DFT results

Crystal	Functional	Remark	Result
CaB2O4(001)/SrBi2O4(100)	r2SCAN+rVV10	-	ideal work of separation (W_sep) 0.30 J/m²; shortest nearest-neighbor distance across the interface 2.70 Å; dipole potential step across the interface 0.69 eV
monoclinic ZrO2(110)/BaSiO3(001)	r2SCAN+rVV10	-	ideal work of separation (W_sep) 1.25 J/m²; shortest nearest-neighbor distance across the interface 2.20 Å; dipole potential step across the interface 1.78 eV
film of Ir(111) on rutile-type SiO2(110)	r2SCAN+rVV10	this method failed a lab check: a work of adhesion's change between two substrates	separation work 1.02 J/m²; work of adhesion (limited to the metal's work of cohesion) 1.02 J/m²; Young contact angle θ_Y 130 deg
film of Ni(111) on ZnO(10−10)	r2SCAN+rVV10	this method failed a lab check: a work of adhesion's change between two substrates	separation work 1.87 J/m²; work of adhesion (limited to the metal's work of cohesion) 1.87 J/m²; Young contact angle θ_Y 104 deg
TaN(11-20) [P-6m2]/monoclinic HfZrO4(102) [ferroelectric hafnia (210)]	r2SCAN+rVV10	this method failed a lab check: work of separation	ideal work of separation (W_sep) 2.28 J/m²
I-42m V3S(110) on Fm-3m HgPo(100)	r2SCAN+rVV10	-	ideal work of separation (W_sep) 2.10 J/m²; shortest nearest-neighbor distance across the interface 2.79 Å; work function difference (V3S minus HgPo) -1.36 eV
MnSb(10-10)/HfRu(110)	r2SCAN+rVV10	-	ideal work of separation (W_sep) 2.41 J/m²; shortest nearest-neighbor distance across the interface 2.58 Å; work function difference (MnSb minus HfRu) 0.27 eV
I4/mmm In(001) on Pm-3m Sr3SnO(100)	r2SCAN+rVV10	-	ideal work of separation (W_sep) 1.25 J/m²; shortest nearest-neighbor distance across the interface 3.19 Å; work function difference (In minus Sr3SnO) 0.97 eV
Pnma SrHfO3(010) on R-3m CuGaO2(01-12)	r2SCAN+rVV10	-	ideal work of separation (W_sep) 1.68 J/m²; shortest nearest-neighbor distance across the interface 1.97 Å; dipole potential step across the interface -1.45 eV
Ru(10-10)/KBiS2(10-14)	r2SCAN+rVV10	this method failed a lab check: work of separation	ideal work of separation (W_sep) 2.34 J/m²
I-42d CdGeAs2(100) on P-42m AgIn5Se8(001)	r2SCAN+rVV10	-	ideal work of separation (W_sep) 0.63 J/m²; shortest nearest-neighbor distance across the interface 2.51 Å; dipole potential step across the interface 0.13 eV
P63/mmc Ti2AlN(0001) on P63/mmc MnAs(10-10)	r2SCAN+rVV10	-	ideal work of separation (W_sep) 3.39 J/m²; shortest nearest-neighbor distance across the interface 2.44 Å; work function difference (Ti2AlN minus MnAs) 0.08 eV